Simulation summary

formula; system; theory; remark; result
gas-phase ion-pair formation e⁻ + SiMe3F → SiMe3⁺ + F⁻ + e⁻; -; PBE0-D3(BJ)//ωB97X-D3(BJ); not checked against measurements; thermochemical threshold at 0 K 9.62 eV
am-Al2O3 with a surface OH concentration of 7.2 per nm²; "surface O atom (bonded to 3 Al; 3.0 Å below the adsorbate-free surface's top heavy atom) beside reacted SiMeCl3 (split into CH3Cl2Si (on O) and Cl (with no bond to the surface)), coverage 0.90 per nm²"; PBEsol ΔSCF on r2SCAN+rVV10 geometries; "its lab check passed, but had no case like this; one small patch, and a learned potential made the glass; the surface is metastable, as it has a lower form; other products may be lower"; "O 1s core-level binding energy (CLBE, from the surface's pre-adsorption vacuum level, aligned to one measured peak) 535.76 eV; EB(O 1s) − EB(substrate O 1s) -0.28 eV"
amorphous SiO_x (x = 1.75) in a supercell of composition Si40O70; reaction Si-O + NH3 → Si-NH2 + H-O of one molecule with one Si-O bond, at one 1.63 Å bond picked for a low transition state, with the attacked Si bonded to 4 O, and the leaving O to 2 Si at an angle of 137° to the bond, at the transition state; r2SCAN+rVV10; the glass is a bond-switching model; "QTAIM charge of the attacked Si center 3.23 e; Bader charge on the leaving O atom -1.52 e; atoms-in-molecules (AIM) net charge of the molecule's nitrogen -1.54 e; Bader effective charge of the H atom that undergoes transfer 0.59 e"
gas-phase dissociative electron attachment e⁻ + SbMe → Sb + CH3⁻; -; r2SCAN-D4//ωB97X-D3(BJ); not checked against measurements; thermochemical threshold at 0 K 2.12 eV
non-crystalline SiCN hydrogenated to 39 at.% H (cell formula Si36N22C28H54); reaction Si-C + NH3 → Si-NH2 + H-C of one molecule with one Si-C bond, at one 1.96 Å bond picked for a low transition state, with the attacked Si bonded to 1 N and 3 C, and the leaving C to 1 H and 3 Si at angles of 102°, 111° and 121° to the bond, with the molecule beside it, before it reacts; r2SCAN+rVV10; the glass is a bond-switching model; "QTAIM charge of the attacked Si center 2.80 e; Bader charge on the leaving C atom -2.03 e; atoms-in-molecules (AIM) net charge of the molecule's nitrogen -1.21 e; Bader effective charge of the H atom that undergoes transfer 0.39 e"
bare TiN(100); "reaction [C2H6N]* + Ru(C6H6)(chd) → [C2H6N]Ru(C6H6)* + chd (Ru(C6H6)(chd) = (benzene)(1,3-cyclohexadiene)ruthenium) at a full inhibitor layer of bis(dimethylamino)dimethylsilane (bound by SiMe2(NMe2)2 → SiC4H12N* + C2H6N*; 1.1 per nm²), 1.78 nm² cell"; rev-vdW-DF2//r2SCAN+rVV10; "not checked against measurements; a spectator ligand has slipped on or left its metal"; overall reaction energy, separated reactants to separated products 0.39 eV
gaseous YCp; name: (cyclopentadienyl)yttrium; ωB97M-V//ωB97X-D3(BJ); a ground state's spin is unsure; multiplicity of the most stable spin state 1
the reaction HCO* → CO* + H* on Mo(110); -; harmonic transition-state theory on r2SCAN+rVV10//rev-vdW-DF2; the same calculation in rev-vdW-DF2 missed its lab check on barriers; "log10 of the forward rate constant in s⁻¹ at 200 °C 7.3; log10 of the forward rate constant in s⁻¹ at 300 °C 8.4; log10 of the forward rate constant in s⁻¹ at 400 °C 9.2; common logarithm of the rate constant of the back reaction in s⁻¹ per site, at 300 °C and unit coverages 5.3"
In-Zn-O in the amorphous phase (In:Zn at. ratio 1:5); "O atom (neighbours Zn at 1.97 Å (which has 4 O), Zn at 2.04 Å (4 O), In at 2.11 Å (5 O), Zn at 2.18 Å (4 O); H at 2.18 Å; 2.18 Å from the defect) at interstitial H (charge 0; as H on metal; nearest metals Zn at 1.6 Å, Zn at 1.8 Å, In at 2.7 Å, Zn at 2.9 Å and Zn at 2.9 Å)"; HSE06 on r2SCAN geometries; "a learned potential made the glass; the structure isn't a minimum in HSE06; this form is never the stable one in HSE06"; "A_iso(¹⁷O) -50.0 MHz; smallest-magnitude principal component of the oxygen-17 hyperfine interaction -24.0 MHz; principal value of A(¹⁷O) with the second-largest magnitude -25.0 MHz; principal ¹⁷O hyperfine coupling constant of largest magnitude -101 MHz"
aqueous cleavage of the In-O bond of In(OH)2(H2O)-OSn(OH)3 (a cluster model of an oxide of In, Ga, Zn or Sn, such as IGZO or ITO) by H3PO4; 3 further explicit waters, etchant at 1 mol/L, a path on which the metal first binds the new group; ωB97M-V/SMD//B3LYP-D4; "this method missed its lab check; in ωB97M-V/SMD it lies below a neighboring minimum, so is no barrier from that side; includes the metal's uptake of water; the metal may hold too few waters; forms with a further bridge, which can be much lower, were left out"; Gibbs free energy of the first transition state (In-O bond formation) relative to the separated reactants at 25 °C -82.9 kJ mol⁻¹
decomposition of surface-bound SiH2OC(CH3)(CHC(CH3)(O)) to adsorbed acetylacetonate and adsorbed SiH2 on cobalt (0001); acac: acetylacetonate; RPBE//rev-vdW-DF2; not checked against measurements; ΔE_rxn (species adsorbed separately) 0.20 eV
bare Cu(111) slab; "MoO2Cl2 adsorbed on a full inhibitor layer of butylphosphonic acid (bound by BuPO3H2 → PC4H10O3* + ½ H2; 5.4 per nm²), less one molecule per cell,, 1.48 nm² cell, gas at 10 Pa"; transition-state theory on r2SCAN+rVV10; "not checked against measurements; the reference layer relaxed to a lower form; with estimated vibrations"; common logarithm of the fraction of sites occupied by the intact molecule at equilibrium at 400 °C, disregarding reactions -9.3